DFT results

compound, case, method, remark, result
"SiO2(101) (α-cristobalite, 4.9 single silanols/nm²)", "band of the rock of CH3 bonded to C (mixed with the rock of CH3 bonded to N; the highest in wavenumber of 3 such; 4 modes per cell) at the reacting site after the step O-H* + Hf(NEtMe)4 → O-Hf(NEtMe)3* + HNEtMe, slab model with a cell area of 1.6 nm²", r²SCAN+rVV10, such values missed their lab check in r2SCAN+rVV10; the product may have lower forms, position of the band's lowest-lying mode in the harmonic approximation 1078 cm⁻¹; ω_harm (highest mode of the band) 1096 cm⁻¹
hydroxylated alpha-Al2O3 (0001) carrying 15.3 × 10¹⁴ bridging OH/cm², "band of the antisymmetric Mo-F stretch of F bonded to Mo (3 modes per cell) at the reacting site before the step O-MoF5* + H2O → O-MoF4(OH)* + HF (earlier: MoF6 binds at O-H and loses F as HF), slab model with a cell area of 1.4 nm²", r²SCAN+rVV10, "such values missed their lab check in r2SCAN+rVV10; less sure, as it couples to atoms that were held", position of the band's lowest-lying mode in the harmonic approximation 567 cm⁻¹; ω_harm (highest mode of the band) 628 cm⁻¹
Ru(0001) with a (2×2) O adlayer at quarter-monolayer coverage in hcp hollows, "band of the rock of CH3 bonded to Ru (2 modes per cell) at the reacting site after the step Pt(MeCp)Me3 → Pt(MeCp)Me2* + Me*, slab model with a cell area of 1.0 nm²", r²SCAN+rVV10, such values missed their lab check in r2SCAN+rVV10; the product may have lower forms, position of the band's lowest-lying mode in the harmonic approximation 676 cm⁻¹; ω_harm (highest mode of the band) 690 cm⁻¹
Si(110) surface with all other sites capped by H, "band of the bend of SiH bonded to Ge and two Si (2 modes per cell) at the reacting site after the step B2H6(g) → BH3* + BH3(g) (at two bonded surface atoms (bare Ge and bare Ge)), slab model with a cell area of 1.3 nm²", r²SCAN+rVV10, the product may have lower forms, position of the band's lowest-lying mode in the harmonic approximation 618 cm⁻¹; ω_harm (highest mode of the band) 646 cm⁻¹
clean Ir(111), "band of the symmetric C-H stretch of CH3 bonded to N (5 modes per cell) at the reacting site after the step Hf(NMe2)4 → Hf(NMe2)3* + NMe2*, slab model with a cell area of 1.0 nm²", r²SCAN+rVV10, such values missed their lab check in r2SCAN+rVV10; the product may have lower forms, position of the band's lowest-lying mode in the harmonic approximation 2897 cm⁻¹; ω_harm (highest mode of the band) 2929 cm⁻¹
"hydroxylated hexagonal La2O3(0001), with 10.0 OH per nm²", "band of the O-H stretch of OH bonded to three La (3 modes per cell) at the reacting site before the step O-H* + HfCl4 → O-HfCl3* + HCl, 1.2 nm² cell", r²SCAN+rVV10, such values missed their lab check in r2SCAN+rVV10; one of several forms of this termination, position of the band's lowest-lying mode in the harmonic approximation 3804 cm⁻¹; ω_harm (highest mode of the band) 3816 cm⁻¹
β-Si3N4(0001) with NH2 and NH coverages of 6.0 and 6.0 nm⁻², "band of the antisymmetric C-H stretch of CH3 bonded to N (the lower in wavenumber of 2 such; 2 modes per cell) at the reacting site before the step N-Hf(NH2)(NEtMe)2* + NH3 → N-Hf(NH2)2(NEtMe)* + HNEtMe (earlier: Hf(NEtMe)4 binds at N-H and loses NEtMe as HNEtMe, then NH3 replaces the grafted group's NEtMe with NH2, releasing HNEtMe), slab model with a cell area of 1.5 nm²", r²SCAN+rVV10, such values missed their lab check in r2SCAN+rVV10, position of the band's lowest-lying mode in the harmonic approximation 2943 cm⁻¹; ω_harm (highest mode of the band) 2949 cm⁻¹; harmonic IR band position for out-of-plane polarization 2944 cm⁻¹; harmonic wavenumber for an electric field parallel to the surface 2949 cm⁻¹
clean Ag(111), "band of the rock of CH3 bonded to Si (mixed with the antisymmetric Si-C stretch of CH3 bonded to Si; the 2nd highest in wavenumber of 3 such; 2 modes per cell) at the reacting site after the step SiMe3(NMe2) → SiMe3* + NMe2*, slab model with a cell area of 1.2 nm²", r²SCAN+rVV10, such values missed their lab check in r2SCAN+rVV10; the product may have lower forms, position of the band's lowest-lying mode in the harmonic approximation 723 cm⁻¹; ω_harm (highest mode of the band) 732 cm⁻¹
clean Al(111), "band of the wag of CH2 bonded to C and Ru (2 modes per cell) at the reacting site after the step Ru(dmbd)(CO)3 → Ru(dmbd)(CO)2* + CO* (dmbd = 2,3-dimethylbutadiene), slab model with a cell area of 1.1 nm²", r²SCAN+rVV10, such values missed their lab check in r2SCAN+rVV10; the product may have lower forms, position of the band's lowest-lying mode in the harmonic approximation 931 cm⁻¹; ω_harm (highest mode of the band) 966 cm⁻¹